First-principles data

1. Cu(100), with half a layer of Cl in fourfold hollows (c(2×2)), recoil ejection of Cl from the surface, topmost Cl, bonded to 4 Cu atoms of the slab, initial velocity along the outward normal, 1.01 nm² supercell, T = 0 K: r2SCAN mean length of its Cl-Cu bonds to the surface (before the kick) 2.44 Å, net Bader charge of the kicked chlorine atom prior to recoil -0.53 e, average QTAIM charge of the Cu atoms directly bonded to it before the impulse 0.25 e
2. a bilayer of WSSe (S-W-Se from the bottom) on MoSe2 in AbA AcA stacking, sites lettered from the bottom, anions in capitals, strained to a common lattice: rev-vdW-DF2 (remark: not checked against measurements; sensitive to the choice of valence shells) ΔE relative to AbA BaB stacking 72.71 meV per unit cell, interlayer distance between facing atomic planes 3.675 Å
3. zinc-blende GaAs [No. 216], Zr-for-Ga substitution (Zr(Ga)), q = +1, defect density 1×10²⁰ cm⁻³, RTA at 300 K, without phonon-carrier scattering: PBEsol (partly with r2SCAN force constants) + T-matrix and Boltzmann transport (remark: the same calculation in r2SCAN missed its lab check on dopants that give free carriers; the defect's scattering is probably a little low; from a small supercell, whose images affect the defect strongly) upper cutoff frequency for 50% of the cumulative phonon thermal conductivity 1.3 THz, MFP below which phonons contribute 50% of the lattice thermal conductivity 120 nm
4. reaction Al(EtCp)I* → AlI* + (EtCp)* on Al/Ni-terminated NiAl(110): rev-vdW-DF2 breaking Al-C bond distance at the TS 3.25 Å, magnitude of the TS imaginary frequency with the slab atoms held fixed 45 cm⁻¹, Bader charge on the adsorbate in the transition state (net) 0.15 e, E_ZPE(TS) − E_ZPE(IS) -0.04 eV
5. Si at the Σ3 symmetric tilt boundary with (112) boundary plane and [1-10] tilt axis in fcc Ir, one Ir atom replaced by solute per 0.72 nm² of GB, 1.4 Å from the boundary plane: r2SCAN (remark: this method missed its lab check) segregation energy from substitutional solution in bulk iridium (negative when the solute is bound) -0.50 eV
6. Rh2Si [No. 62], Rh on the Si site (Rh(Si)): PBEsol + dilute-defect thermodynamics (remark: not checked against measurements) E_f^eff (300 °C, stoichiometric) 1.54 eV, apparent activation energy of defect formation at 300 °C for a 0.2 at.% Rh excess 0.00 eV, apparent activation energy of defect formation at 300 °C for a 0.2 at.% Si excess 4.16 eV
7. a-InGaZnO4 obtained at a quenching rate of 3 K ps⁻¹, Zn atom (bonded to 4 O; 2.92 Å from the defect) at an O vacancy (charge 0; the missing O was bonded to 1 In, 1 Ga and 2 Zn; nearest metals Zn at 1.7 Å, Ga at 1.8 Å, Zn at 2.3 Å, In at 2.4 Å and Zn at 2.9 Å): HSE06 on r2SCAN geometries (remark: such values missed their lab check; a learned potential made the glass) electric quadrupole interaction constant C_Q(⁶⁷Zn) -21.6 MHz
8. wurtzite AlN [P63mc], Au on Al's site, charge -2: r2SCAN minimum gold–nitrogen separation r_min 2.21 Å, Au–N distance (2nd to 4th nearest N atoms) 2.27 Å
9. free pair of neutral lithium and cesium atoms, lowest-energy electronic solution found, head-on encounter, energy as ECM: scalar-relativistic r2SCAN (remark: not checked against measurements) classical turning point at 1000 eV 0.3445 Å, classical turning point at 3000 eV 0.2094 Å
10. AlMe3 adsorbed on amorphous Si3N4 with 4.3 NH2 and 4.3 NH per nm², coverage 0.86 per nm², intact: ωB97M-V//r2SCAN+rVV10 (remark: not checked against measurements; one small patch, and a learned potential made the glass; the surface is metastable, as it has a lower form) ΔE_ads relative to ½ Al2(CH3)6(g) -1.17 eV
11. adsorbate-free W(110) against non-crystalline Si3N4 with 4.3 NH2 and 4.3 NH per square nanometre, initial uptake of tetrakis(dimethylamido)hafnium after the inhibitor chlorotrimethylsilane (100 Pa; a full layer wherever it stays), at 10 Pa precursor: transition-state theory on r2SCAN+rVV10 (no better than guessing on published processes) (remark: this method missed its lab check on sticking probabilities; first steps on ideal surfaces, not a film's selectivity; one patch of a glass that a learned potential made; the slab has a lower form; this approach missed its lab check on selectivity; uptake on W(110) may be too high) log10 of the W(110)/Si3N4 uptake rate ratio at 150 °C -8.6, log10 of the W(110)/Si3N4 uptake rate ratio at 250 °C -7.3, log10 of the W(110)/Si3N4 uptake rate ratio at 350 °C -6.2
12. Mo(C6H6)2 on the (101) face of low-cristobalite SiO2 bearing 4.9 single silanol groups per nm², undissociated, 0.61 molecules/nm²: r2SCAN+rVV10 (remark: this method missed its lab check) energy of adsorption, negative when adsorption is favorable -0.84 eV
13. a-InGaZnO (In:Ga:Zn = 1:3:2), O atom (bonded to 2 Ga and 2 Zn; 2.69 Å from the defect) at interstitial H (charge +1; as a hydroxyl; nearest metals Zn at 2.5 Å, In at 2.5 Å, Ga at 2.5 Å, Zn at 2.6 Å and In at 2.7 Å): r2SCAN (remark: not checked against measurements; a learned potential made the glass; without the cell's charged background, about 0.2 eV higher per unit of positive charge; with the core hole its sign may differ) initial-state O 1s core-level shift (CLS) from the mean O binding energy in the defect-free film 0.92 eV, change in the atom's initial-state O 1s binding energy on introducing the defect -0.24 eV
14. gas-phase reaction SiCl3(O2CH) → SiCl3 + O2CH: ωB97M(2)//PBE0-D3(BJ) (remark: not checked against measurements) ΔH_diss(298 K) of the bond 493.4 kJ/mol
15. wurtzite GaN, Pt-for-Ga substitution (Pt(Ga)): r2SCAN with HSE06 band edges (remark: spin-orbit coupling matters here, and is left out; less sure for a partly filled d or f shell; a charge may not be stable; the host's gap may be too narrow) (-/2-) level relative to the valence band maximum 3.10 eV, (-/2-) level's depth below the conduction band minimum 0.11 eV
16. Au-for-Ta substitution in amorphous TaC, averaged over sites: RPBE on r2SCAN geometries (remark: not checked against measurements; a learned potential made the glass; some hops end in hardly any well; other atoms move most in some hops; some hops don't start from their lowest state; sites were chosen for an easy hop of the host's atom) Em into a neighbouring V_Ta 0.29 eV
17. CH3NCH2 adsorbed on Si-terminated ZrSi2(021) (axes c < a < b): optB88-vdW//rev-vdW-DF2 (remark: the same calculation in rev-vdW-DF2 missed its lab check) Ead (negative = bound) -1.78 eV, E_form (ref. CH4(g), NH3(g), H2(g)) 1.27 eV
18. H/Ge(100)-(2×1) with H-Ge-Ge-H dimers, etch step (*Ge)2(*GeH)GeH + HF(g) → (*Ge)2(*GeH)GeF + H2(g) (HF replacing H), simulation box with 1.28 nm² in-plane area: transition-state theory on RPBE//r2SCAN+rVV10 (remark: r2SCAN+rVV10 missed its lab check on barriers) log base 10 of the number of barrier crossings per second per open site from the gas at 25 °C and 1 Torr -19.1, log base 10 of the number of barrier crossings per second per open site from the gas at 250 °C and 1 Torr -9.2, log base 10 of the number of barrier crossings per second per open site from the gas at 600 °C and 1 Torr -3.9
19. [Cu(C6H4O2)(H2O)2](aq), distorted tetrahedral, doublet, ligand bound by 2 phenolic O; ligand, in any protonation state: catecholate: B3LYP-D4/C-PCM with no outer waters (remark: a ligand is largely a radical, so the oxidation state is only formal) highest ν_harm 3831 cm⁻¹
20. CCCCC* on Si-terminated NiSi2(111): r2SCAN+rVV10//rev-vdW-DF2 (remark: the same calculation in rev-vdW-DF2 missed its lab check) energy of formation from CH4(g) and H2(g) 11.77 eV
21. a 2-atom Rh cluster on bare TiN(100), lowest form found, unreacted with the surface: PBEsol (remark: the same calculation in r2SCAN+rVV10 missed its lab check) energy gain per atom on clustering of isolated adatoms (positive if clustering is favourable) 0.37 eV, energy to remove one atom from the cluster as an isolated adatom 0.73 eV, excess energy per atom relative to the bulk metal 1.78 eV, mean adsorption energy per atom relative to free atoms (positive = exothermic) 4.89 eV
22. MgO [No. 225], Sb-for-Mg substitution (Sb(Mg)), in the q = +3 charge state: HSE06 radial distance R of the 6 nearest O atoms from Sb 1.98 Å, Sb–O stretching force constant for the 6 nearest O neighbors 12.1 eV/Å²
23. adsorbed HCl on Mo(110) with preadsorbed N at 8.0 atoms/nm², slab area 1.12 × 10⁻¹⁴ cm² per cell: rev-vdW-DF2 (remark: an adsorbed state may be short-lived) net charge of the adsorbed species by Bader analysis -0.01 e, work function change upon adsorption, ΔΦ 0.16 eV, harmonic ν_max of the adsorbate 2376 cm⁻¹
24. amorphous In-Ga-Zn oxide (In:Ga:Zn = 1:1:2), Zn atom (bonded to 4 O; 3.21 Å from the defect) at interstitial H (charge -1; as H on metal; nearest metals Zn at 1.6 Å, Zn at 1.9 Å, Zn at 2.6 Å, Ga at 2.8 Å and Zn at 3.2 Å): r2SCAN (remark: not checked against measurements; a learned potential made the glass; usually not the lowest form at this charge; without the cell's charged background, about 0.2 eV higher per unit of positive charge; with the core hole its sign may differ) initial-state Zn 1s core-level shift (CLS) from the mean Zn binding energy in the defect-free film -0.06 eV, change in the atom's initial-state Zn 1s binding energy on introducing the defect 0.06 eV
25. freestanding HfO2 membrane with (110) faces and 7 cation layers, derived from the polar oIII polymorph (Pca2_1), uncapped clean surfaces, c-axis polar: r2SCAN+rVV10 (remark: not checked against measurements) average bond length in cation layer 7 from the surface with the higher vacuum level 2.061 Å
26. diamond cubic Si [No. 227], B–Te complex (B(Si)–Te(Si)), charge state 0, Cs symmetry, close to C3v: r2SCAN mean B–Si distance over 3 neighbors of the defect B atom in a 64-site cell with one k-point 2.072 Å, total spin moment m_spin 1 Bohr magnetons
27. Si0.5Ge0.5(100)-(2×1), with one Cl on each dimer atom, etch step Cl2(g) → Cl (held as an anion, near the surface but with no covalent bond to it) + Cl (on the site's own Si and its neighbour Ge), with the surface's Si-Ge (the named bond) parted (the first reaction of Cl2 near the Si-Ge dimer bond of (*Ge)(*GeCl)(*Si)SiCl), periodic surface cell, 1.22 nm² in area: transition-state theory on r2SCAN+rVV10 (remark: this method missed its lab check on barriers; another bond may react more easily; one random arrangement of the alloy) log10 of the rate in s⁻¹ at which a free site reacts over the barrier with the gas at 1 Torr, 25 °C -3.8, log10 of the rate in s⁻¹ at which a free site reacts over the barrier with the gas at 1 Torr, 250 °C -1.1, log10 of the rate in s⁻¹ at which a free site reacts over the barrier with the gas at 1 Torr, 600 °C 0.5, log10 of the rate constant (s⁻¹) from the adsorbed state at 25 °C 3.0, log10 of the rate constant (s⁻¹) from the adsorbed state at 250 °C 6.8
28. ruthenium thermal ALD on Ru(0001), metal precursor Ru(PF3)5, co-reactant 1,3-C6H8 (1,3-cyclohexadiene), doses: 10 Pa for 2 s then 100 Pa for 10 s, with 5 s purges, chd: 1,3-cyclohexadiene: a mean-field microkinetic model on rev-vdW-DF2 (worse than guessing on published processes) (remark: this model missed its lab check; no growth of Ru, with solid C favoured; that may be false, as this functional puts deposition too far uphill) net GPC (Ru, 100 °C) 0.00 atoms/nm², net GPC (Ru, 200 °C) 0.00 atoms/nm², net GPC (Ru, 300 °C) 0.00 atoms/nm², net GPC (Ru, 400 °C) 0.00 atoms/nm²
29. HfSi2 [No. 63], O substituting for Si in an off-center position, 4c Si position, closest atom Si at 2.39 Å: PBEsol + defect scattering theory (remark: not checked against measurements) Δρ0,avg/c in the dilute limit 45.7 μΩ cm per at.%
30. formation of In(OH)2(OOH)(H2O) and In(OH)3(H2O) from H2O2 and In(OH)2(OIn(OH)2(H2O))(H2O) in aqueous solution, 1 M undissociated species in pure water, implicit solvent only: r2SCAN-D4/SMD//B3LYP-D4 (remark: checked against only a few measurements) ΔG at 25 °C 45.9 kJ/mol
31. MgPd2 [Pnma], r2SCAN structure, axes b < a < c: r2SCAN a-axis ρ₀λ figure of merit in the constant-mean-free-path approximation 14.5 ×10⁻¹⁶ Ω m², resistivity–mean free path product for transport along b, constant-λ approximation 29.7 ×10⁻¹⁶ Ω m², c-axis ρ₀λ figure of merit in the constant-mean-free-path approximation 16.1 ×10⁻¹⁶ Ω m², ρλ product (constant mean free path, from the direction-averaged conductivity) 18.2 ×10⁻¹⁶ Ω m²
32. Ca:ZrO2, monoclinic P21/c, with Ca on 3.12% of cation sites, compensating V_O on 1.56% and uncompensated V_O on 3.12% of O sites, fully relaxed Zr31CaO61 supercell, one special quasi-random structure: HSE06 (remark: not checked against measurements; only r2SCAN+rVV10 found the lowest electronic state) min(apc, bpc, cpc) 5.150 Å, intermediate pseudocubic lattice constant 5.198 Å, long-axis lattice parameter of the pseudocubic cell 5.322 Å